Calculations on AlCu2Ru (space group Fm-3m) with DFT (PBE) yield a calculated band gap E_g of 0.0 eV.
With DFT (PBEsol), we obtain for VZr2CN2 (space group P3m1) a calculated band gap E_g of 0.0 eV.
With r2SCAN meta-GGA, we obtain for HgPt2S3 (space group P-3m1) a calculated band gap E_g of 0.0 eV.
Calculations on Ni3Fe2Mn (space group C2/m) (-1% biaxial strain in the (100) plane) with DFT (PBEsol) yield a calculated band gap E_g of 0.0 eV.
Calculations on ordered Sn0.0625Ge0.5625Si0.375 (space group P3m1) (+2.4% biaxial strain in the (0001) plane) with optB88-vdW yield a calculated band gap E_g of 0.0 eV.
Calculations on HgBaF4 (space group R-3m) with DFT (PBE) yield a calculated band gap E_g of 2.5 eV.
With PBE0@PBE, we obtain for MgCdZn2S4 (space group P3m1) (+1.5% uniaxial strain along [11-20]) a calculated band gap E_g of 3.3 eV.
With DFT (PBE), we obtain for VZrHf2 (space group Imm2) (-0.5% biaxial strain in the (001) plane) a calculated band gap E_g of 0.0 eV.
Calculations on ordered Sn0.5Ge0.5O2 (space group Cmmm) (+1.8% shear strain between [001] and [010]) with DFT (PBE) yield a calculated band gap E_g of 1.0 eV.
Measurements on Bi (phase not stated) find a band gap of 0.8 eV (monolayer, planar honeycomb bonded to SiC(0001), topologically nontrivial gap). Calculations on Bi (space group Pmma) (started as Pmma) with r2SCAN+D3(BJ) yield a calculated band gap E_g of 0.0 eV.
With DFT (PBE), we obtain for Co5CuO6 (space group P3m1) (at 8 GPa) a calculated band gap E_g of 0.0 eV.
Experiment gives SiO2 (phase not stated) a band gap of 9.0 eV (300 K). Calculations on SiO2 (space group C222_1) with WC yield a calculated band gap E_g of 5.8 eV.
Calculations on SrCaTa2O6 (space group Imm2) (-1.2% biaxial strain in the (001) plane) with DFT-LDA yield a calculated band gap E_g of 0.0 eV.
Calculations on SrLi4Se2I2 (space group P4/mmm) with GW (G₀W₀@PBE) yield a calculated band gap E_g of 3.9 eV.
Experimentally, FeSe2 (Pnnm) has a band gap of 0.9 eV. With HSE06 hybrid DFT, we obtain for marcasite-type FeSe2 (space group Pnnm) a calculated band gap E_g of 1.6 eV.
With DFT-LDA, we obtain for Si8CGe7 (space group C2) (-0.75% biaxial strain in the (001) plane) a calculated band gap E_g of 0.3 eV.